{"formula": "RbC3O3", "sg": "C2/m, monoclinic", "xc": "DSH", "remark": "doubtful", "calculated largest spacing between adjacent energy levels near the Fermi level [eV]": 2.893}
{"formula": "Al4PAs3", "sg": "P3m1, trigonal", "case": "As-site Si (site 2 of 3), 1 in every 12 substituted", "xc": "r²SCAN+D4", "ΔE_sub [eV]": 2.42}
{"formula": "Pt5PdAg2", "sg": "C2/m, monoclinic", "case": "neutral vacancy on the Pd sublattice, 32-atom supercell, referenced to the pure elements", "xc": "MACE-MPA-0 (machine-learned potential)", "defect formation energy [eV]": 1.06}
{"formula": "MnCr2GeSe6", "sg": "R3", "case": "neutral Cr vacancy (site 2 of 2), 30-atom cell", "xc": "HSE", "density of states within about 0.4 eV of the Fermi energy [states/eV per atom]": 0.270, "spin polarization near the Fermi level [%]": 71.66, "net spin magnetization integrated over the cell [μB]": 26.89, "largest local magnetic moment (spin contribution) [μB]": 4.282}
{"formula": "CaPd2P2", "sg": "P2/m", "xc": "r²SCAN+D3(BJ)", "density of states within about 0.4 eV of the Fermi energy [states/eV per atom]": 0.341}
{"formula": "La2CrGa6", "sg": "Fm-3m, cubic", "case": "neutral Ga-on-Cr antisite, supercell of 36 atoms", "xc": "HSE", "remark": "not the ground state", "density of states within about 0.4 eV of the Fermi energy [states/eV per atom]": 0.281, "spin polarization near the Fermi level [%]": -3.32, "largest local magnetic moment (spin contribution) [μB]": 3.047}
{"formula": "chalcopyrite CuInTe2", "case": "In-site Zr, 1 in every 10 substituted", "xc": "r²SCAN", "net spin magnetization integrated over the cell [μB]": 1, "largest local magnetic moment (spin contribution) [μB]": 0.597}
{"formula": "AgCoF4", "sg": "Cmmm, orthorhombic", "case": "(0 1 0) surface plane, 10.9-Å-thick slab", "xc": "GGA-PBEsol", "remark": "not the ground state", "calculated band-gap energy [eV]": 0.00}
{"formula": "Ga2Se3", "sg": "I4_1md, tetragonal", "case": "Se-site Bi (3-fold site), 1 in every 24 substituted", "xc": "PBEsol+D3", "remark": "doubtful: it includes the strain energy of another functional's geometry", "ΔE_sub [eV]": 1.99}
{"formula": "TiRuO3", "sg": "P2_1/m, monoclinic", "case": "(1 1 0) surface plane, 10.8-Å-thick slab", "xc": "HSE", "ionisation energy [eV]": 5.53}
{"formula": "EuPd3", "case": "film, in (111) orientation,, ≈7 Å thick, Eu → La substitution at the outermost Eu sites", "xc": "PBEsol+U", "electron work function [eV]": 3.66}
{"formula": "MnSe", "sg": "P4/nmm", "case": "In substituting for Mn, 1 in 16", "xc": "rVV10", "ΔE_sub [eV]": 1.40}
{"formula": "NbRuP", "sg": "Pnma, orthorhombic", "case": "(0 0 1) surface plane, 7.1-Å-thick slab", "xc": "LDA", "electron work function [eV]": 4.15}
{"formula": "Cu2SnP2", "sg": "P-3m1, trigonal", "xc": "GGA-PBEsol", "remark": "without LO-TO splitting", "top zone-centre optical mode [cm^-1]": 306}
{"formula": "Pd2OCl2", "sg": "I41/amd", "case": "neutral Pd vacancy, 30-atom cell", "xc": "HSE", "calculated largest spacing between adjacent energy levels near the Fermi level [eV]": 0.810, "calculated gap between the highest occupied and lowest unoccupied levels [eV]": 0.478, "net spin magnetization integrated over the cell [μB]": 2, "largest local magnetic moment (spin contribution) [μB]": 0.501}
{"formula": "Pd3AuZn4", "sg": "P4/mmm, tetragonal", "case": "(1 1 0) surface plane, 6.1-Å-thick slab", "xc": "GGA-PBEsol", "surface energy γ [J m-2]": 1.40}
{"formula": "In2GaAl3Sb6", "sg": "Pmm2", "case": "Ge substituting for Al (site 1 of 2), 1 in 6", "xc": "HSE", "remark": "doubtful: it includes the strain energy of another functional's geometry", "ΔE_sub [eV]": 1.40}
{"formula": "Ti3Co2", "sg": "P4/mmm, tetragonal", "case": "Co-site Ni (13-fold site), 1 in every 16 substituted", "xc": "GGA-PBEsol", "cell length a [Å]": 2.946, "unit cell dimension c [Å]": 15.48, "average distance from the dopant site to its 13 nearest neighbors [Å]": 2.704, "relative variation of the volume per atom [%]": 0.195}
{"formula": "rock-salt GaTe", "sg": "Fm-3m", "case": "Sn substituting for Ga, 1 in 27", "xc": "TM", "remark": "doubtful", "density of states within about 0.4 eV of the Fermi energy [states/eV per atom]": 0.487}
{"formula": "Zn2InSb2", "sg": "P-3m1, trigonal", "case": "(10-11) surface plane, 13.4-Å-thick slab", "xc": "HSE", "density of states within about 0.2 eV of the Fermi energy [states/eV per atom]": 0.311}
{"formula": "Co2AgSn4", "sg": "R-3m, rhombohedral", "case": "(10-11) surface plane, 10.7-Å-thick slab", "xc": "BEEF-vdW", "remark": "doubtful: it includes the strain energy of another functional's geometry", "surface energy γ [J m-2]": 0.85}
{"formula": "Ti4CoAl3", "sg": "Cm", "xc": "HSE03", "density of states within about 0.4 eV of the Fermi energy [states/eV per atom]": 0.654}
{"formula": "Ba4Rh2AuZn", "sg": "P-6m2", "case": "neutral Au vacancy, 32-atom cell, from the pure elements", "xc": "BEEF-vdW", "remark": "doubtful: it includes the strain energy of another functional's geometry", "defect formation energy [eV]": 0.81}
{"formula": "CoPt2Ni2", "sg": "I4mm", "case": "Pb substituting for Pt (next to 4 Co, 4 Ni and 4 Pt), 1 in 10", "xc": "r²SCAN+rVV10", "density of states within about 0.4 eV of the Fermi energy [states/eV per atom]": 0.919, "spin polarization near the Fermi level [%]": -62.91, "net spin magnetization integrated over the cell [μB]": 20.53, "largest local magnetic moment (spin contribution) [μB]": 2.090}